DFT results

r²SCAN gives Ti4GaSn [P-6m2] a net magnetic moment μ of 0.14 μB per atom.

r²SCAN predicts that Y5Si3C [P63/mcm] has a volumetric mass density of 4.49 g/cm³, an energy above the lowest-energy combination of other phases of 48 meV atom⁻¹, an E_coh per atom of 5.41 eV per atom and a density of states at the Fermi level of 0.70 per eV per atom.

r²SCAN gives GaSiO3 [I41/a] a volume per atom of 15.2 Å^3/atom.

HSE gives ferroelectric LiNbO3 an ε_s of 34.7. As measured, it has a static permittivity of 28 (single crystal, along polar axis).

r2SCAN, with HSE06's ε∞ predicts that marcasite LiO2 [Pnnm] has an ε_s of 6.7.

r²SCAN predicts that the Ba2Cu3Sn5(101) surface [Ibam] has a vacuum work function of 3.59 eV.

perturbation theory (r2SCAN) gives Na2SiS3 [Cmc21] an ε_∞ (AMSET input) of 3.5.

HSE gives sanbornite (BaSi2O5) a calculated VBM–CBM gap of 6.60 eV.

r²SCAN predicts that Dy2Ni2Sn [P4/mbm] has a volume per atom of 19.5 Å^3/atom.

r²SCAN predicts that double perovskite Sr2CdWO6 [P21/c] has a shear modulus G of 55 GPa and an E of 146 GPa.

r²SCAN gives HgMn2Te4 [Fd-3m] a formation enthalpy of -0.37 eV per atom.

r2SCAN+rVV10 predicts that the BaZn2O3(010) surface [Immm] has a γ_surf of 1.02 J/m^2.